[r2SCAN molecular dynamics] bare Cu(111), one impact of a neutral 35 eV Ar atom, incident along the normal, aimed at a point 0.1 Å from the highest Cu atom, on a line that passes 0.10 Å from Cu at the top and 1.36 Å from Cu 2.1 Å below the top, slab at 0 K (remark: one trajectory, not a mean): kinetic energy of the remaining atoms at the end of the simulation (535 fs) = 4.46 eV, ΔPE at the last time step (535 fs) = 6.70 eV, total energy absorbed by the damping that represents the bulk at the final time of 535 fs = 20.01 eV
[r2SCAN molecular dynamics] partially F-exchanged Cl–Si(100)-(2×1), one Cl per dimer atom before 6.8 exchanges of Cl for F per nm², one impact of a neutral 25 eV Ar atom, normal incidence, aim point 0.1 Å from the highest-lying Si, line–atom distances 0.59 Å (F, 1.5 Å above top) and 0.10 Å (Si, at top), 0 K slab (remark: one trajectory, not a mean): kinetic energy of the remaining atoms at the end of the simulation (389 fs) = 6.70 eV, ΔPE at the last time step (389 fs) = 9.44 eV, total energy absorbed by the damping that represents the bulk at the final time of 389 fs = 8.08 eV
[r2SCAN molecular dynamics] fluorinated monoclinic HfO2(-111), with 18.3 F per nm², one impact of a neutral 25 eV Cl atom, incident along the normal, aimed at a point 0.1 Å from the highest Hf atom, on a line that passes 0.54 Å from F 1.8 Å above the top and 0.10 Å from Hf at the top, slab at 0 K (remark: one trajectory, not a mean): kinetic energy of the remaining atoms at the end of the simulation (233 fs) = 5.74 eV, ΔPE at the last time step (233 fs) = 10.75 eV, total energy absorbed by the damping that represents the bulk at the final time of 233 fs = 3.38 eV
[r2SCAN molecular dynamics] unhydroxylated α-quartz SiO2(0001) terminated by siloxane bridges, one impact of a neutral 25 eV Ar atom, impacting along the normal, in-plane distances 1.66 Å from the uppermost O and 1.59 Å from an O 0.2 Å below the top, at 0 K (remark: one trajectory, not a mean): kinetic energy of the remaining atoms at the end of the simulation (534 fs) = 2.56 eV, ΔPE at the last time step (534 fs) = 4.93 eV, total energy absorbed by the damping that represents the bulk at the final time of 534 fs = 17.86 eV
[r2SCAN molecular dynamics] 4H-SiC(0001):H, one H per outermost Si atom, one impact of a neutral 25 eV Ar atom, normal incidence, aim point 0.1 Å from the highest-lying Si, line–atom distances 0.10 Å (H, 1.5 Å above top) and 0.10 Å (Si, at top), 0 K slab (remark: one trajectory, not a mean): kinetic energy of the remaining atoms at the end of the simulation (287 fs) = 4.30 eV, ΔPE at the last time step (287 fs) = 9.62 eV, total energy absorbed by the damping that represents the bulk at the final time of 287 fs = 5.21 eV
[r2SCAN molecular dynamics] reorganized amorphous Si3N4 network with fluorine and NH present, one impact of a neutral 5 eV O atom, impinging normally, impact parameters 1.77 Å (H, 0.7 Å above the top) and 1.30 Å (N, at the top), slab 0 K (remark: the total energy wasn't well conserved; one trajectory, not a mean; a learned potential made the glass): kinetic energy of the remaining atoms at the end of the simulation (252 fs) = 2.67 eV, ΔPE at the last time step (252 fs) = 0.88 eV, total energy absorbed by the damping that represents the bulk at the final time of 252 fs = 1.69 eV